According to DFT-r2SCAN, triclinic TiNbSbO6 [P1, No. 1] has a net magnetic moment of 0.00 μB/atom.

According to HSEsol, tetragonal Li2BaBi2 [I4/mmm, No. 139] has a net magnetic moment of 0.00 μB/atom.

According to DFT-PBEsol, orthorhombic WPt2 [Immm, No. 71] has a shear modulus of 157 GPa and a Young's modulus of 405 GPa.

According to DFT-HSE06, Ca3HfV12O32 [C2/m] (remark: the magnetic order is undecided) has a largest atomic moment of 1.46 μB, a magnetisation of 0.11 T and a lead of parallel spins over the best other order of 0.0 meV per magnetic atom.